Calculated properties

compound & symmetry & system & theory & remark & E$_{surf}$ [J/m^2] \\
\hline
TaNbN & P4/nmm & (100) surface, 7.8 Å film & DFT-PBEsol & - & 2.67 \\
orthorhombic Ag$_3$Sb(100) surface & #59 & 4.9 Å film & PET-OMat-S (machine-learned potential) & - & 0.45 \\
tetragonal Ru$_2$PtCoAl$_2$(110) surface & #99 & 6.2 Å film & DFT-r2SCAN & doubtful: it includes the strain energy of another functional's geometry & 2.07 \\
Ti2SiGe & P2/m & (110) surface, 4.5 Å film & PET-MAD-S 1.6 (machine-learned potential) & - & 1.34 \\